V-Ir-In compound VIr₃In₂ [P4/mmm, No. 123], (110) surface plane, 4.1 Å thin film by DFT-LDA → theoretical band gap 0.00 eV
Zr-Ta-Nb compound ZrTa₈Nb₂, (001)-oriented slab, thickness t ≈ 7 Å (ordered-cell indices), Hf substitution at the outermost Ta sites by hybrid DFT (HSE06) → work function 3.59 eV